Computed values

intermetallic Pt3Ni2CuAl6 (space group #65), neutral antisite aluminum on the nickel sublattice (Al_Ni), 24-atom cell / optB86b-vdW / near-Fermi-level density of states (DOS, window half-width ≈ 0.4 eV) 0.288 states/eV per atom
intermetallic TaRu2Fe (space group #225), neutral antisite ruthenium on the tantalum sublattice (Ru_Ta), 32-atom cell / r2SCAN meta-GGA / near-Fermi-level density of states (DOS, window half-width ≈ 0.4 eV) 0.507 states/eV per atom / spin polarisation of the electronic states near the Fermi level -26.38 % / total spin moment ms of the cell 39.35 μ_B / largest atomic spin magnetic moment 3.427 μ_B
intermetallic ScPdIn5 (space group #123), substitutional zirconium on the scandium site (Zr_Sc), 1 in 4 / DFT (PBEsol) / near-Fermi-level density of states (DOS, window half-width ≈ 0.4 eV) 0.414 states/eV per atom
Pt2BiSe3 (space group R-3m), In substituting for Bi, 1 in 4 / HSE06+D3(BJ) / near-Fermi-level density of states (DOS, window half-width ≈ 0.4 eV) 0.299 states/eV per atom
intermetallic Mg3GaSn4 (space group #47), substitutional zinc on the gallium site (Zn_Ga), 1 in 4 / r2SCAN meta-GGA (remark: doubtful) / near-Fermi-level density of states (DOS, window half-width ≈ 0.4 eV) 0.359 states/eV per atom
SrPdPO5 (space group #15), substitutional iridium on the palladium site (Ir_Pd), 1 in 4 / r2SCAN meta-GGA / near-Fermi-level density of states (DOS, window half-width ≈ 0.4 eV) 0.083 states/eV per atom / spin polarisation of the electronic states near the Fermi level -7.76 %
Pt2Te3 (platinum telluride) (space group #12) / vdW-DF3-opt1 / near-Fermi-level density of states (DOS, window half-width ≈ 0.4 eV) 0.360 states/eV per atom
intermetallic Ti7Cu3Al4 (space group #99) / DFT (PBEsol) / near-Fermi-level density of states (DOS, window half-width ≈ 0.4 eV) 0.952 states/eV per atom / modulus of rigidity (Hill average) 65.75 GPa / E_Hill 168.6 GPa / C11 183.7 GPa / C12 92.13 GPa / C13 105.5 GPa
GaB4P5 (space group R3m), neutral H interstitial, 30-atom cell / r2SCAN+D3(BJ) / near-Fermi-level density of states (DOS, window half-width ≈ 0.4 eV) 0.084 states/eV per atom
Zr3Ti3SiAs2 (space group #157), substitutional bismuth on the arsenic site (Bi_As), 1 in 6 / HISS / near-Fermi-level density of states (DOS, window half-width ≈ 0.4 eV) 0.335 states/eV per atom
Pd4Ag3Te (palladium silver telluride) (space group #139), neutral tellurium vacancy (V_Te), 32-atom cell / r2SCAN+D3(BJ)-ATM / near-Fermi-level density of states (DOS, window half-width ≈ 0.4 eV) 0.350 states/eV per atom
Ti2S3 (space group R-3), Co substituting for Ti (site 2 of 3), 1 in 12 / HSE12s / near-Fermi-level density of states (DOS, window half-width ≈ 0.4 eV) 0.006 states/eV per atom / largest atomic spin magnetic moment 2.056 μ_B